- Hf2Nb2CN3 (Pm), Ta substituting for Nb (next to 2 C and 4 N), 1 in 8: DFT (PBEsol) length of lattice vector a 5.471 angstrom, length of lattice vector b 3.150 angstrom, unit-cell parameter c 5.473 angstrom, ⟨d⟩ from the doped site to its 6 NNs 2.212 angstrom, relative variation of the volume per atom -0.098 %
- C2 Mo1 Ta1 (P-6m2, #187), (11-20) facet, 4.4-Å-thick slab: DFT (LDA) mean NN distance 2.070 angstrom, height difference between the highest and lowest nuclei in the film 2.775 angstrom, shortest nearest-neighbor distance 2.019 angstrom
- N3 Nb1 Zr2 (P-3m1, #164), (10-10) facet, 5.5-Å-thick slab: DFT (PBEsol) specific surface energy 2.66 J/m2
- ordered GaSe₀.₇₅S₀.₂₅ (P3m1, #156), Zn_Ga center (site 2 of 4), on 1 of 16 sublattice sites: PBE+D3(BJ) length of lattice vector a 3.751 angstrom, unit-cell parameter c 15.60 angstrom, ⟨d⟩ from the doped site to its 4 NNs 2.384 angstrom, relative variation of the volume per atom -1.383 %
- Bi1 O2 Te1 Y1 (I4mm, #107), neutral V_Y center, 25-atom host supercell: DFT (LDA) (remark: doubtful) total spin moment ms of the cell 0.156 μ_B, maximum atom-resolved spin moment 0.023 μ_B
- Ag1 Co2 Na1 O4 (C2/m, #12), (010) facet, 4.3-Å-thick slab: DFT (PBE) specific surface energy 1.32 J/m2
- ordered HfTa₁.₅Nb₀.₅C₃ (Pm, #6), B_C center (site 2 of 6), on 1 of 12 sublattice sites: DFT (PBEsol) substitutional energy 0.48 eV
- In3 S1 Se1 Te1 (P3m1, #156): PET-OMat-S (machine-learned potential) min. optical phonon freq. at Γ (imag. as negative) 37.33 cm-1